Compound  Space group  Case  Method  Atomic volume [A^3/atom]
GaAlS2  P-6m2  -  rVV10  22.3
monoclinic Ta4ZrNb  #10  -  r²SCAN  18.8
InAl5Sb6  P3m1  -  r²SCAN  30.4
rhombohedral Lu2AsBi  #166  +1.2% biaxial strain in the (0001) plane  r2SCAN+SOC  26.3
tetragonal HfZrGe2O8  #119  +1.6% biaxial strain in the (100) plane  GGA-PBEsol  11.9
hexagonal In2TaAlB8  #191  -  MS0  11.1
Ca2GeAl  Cmcm  -  DFT-LDA  22.3
Sc3IrGa5  P-62m  -  r2SCAN+SOC  17.4